{"compound": "Ge(111) with a full layer of Br, one on each top Ge atom", "system": "etch step F2(g) → 2 F (together on the site's own Ge), with the surface's Ge-Ge (the named bond) and Ge-Ge (the named bond) parted, which frees GeBr2F2 (the first reaction of F2 near the Ge-Ge back bond of (*Ge)2GeBr2; once the site has reacted with 1 Br2), 1.25 nm² cell", "method": "r2SCAN+rVV10", "remark": "an adsorbed atom starts beneath the surface; includes the strain of a crowded layer", "ΔZPE of reaction (separated reactants → product) [eV]": 0.05}
{"compound": "4H-SiC", "space_group": "P63mc", "system": "Ti on Si's site next to interstitial C, 4H polytype, charge -1, spin 1/2, on the quasi-cubic site of Si, about Cs symmetry, nucleus: Si with 4 C at 1.80 to 1.90 Å, 2.62 Å from the atom with the most spin, mean of 2 alike", "method": "PBEsol on HSE06 geometries", "Voronoi atomic spin population ρ [electrons]": 0.045}